First-principles data

compound; case; method; remark; ground-state Zn partial charge from intrinsic atomic orbitals [e]
all-amorphous Al2O3-on-InGa3Zn2O8 stack; "Zn atom (bonded to 3 O at 1.82 to 1.99 Å; 2.8 Å from the defect's centre; 0.2 Å into the amorphous InGa3Zn2O8 from the interface) at an O vacancy (charge +2; 0.2 Å into the amorphous InGa3Zn2O8 from the interface) in a stack"; HSE06; "one small model of the interface; includes a wider rearrangement of the stack"; 1.53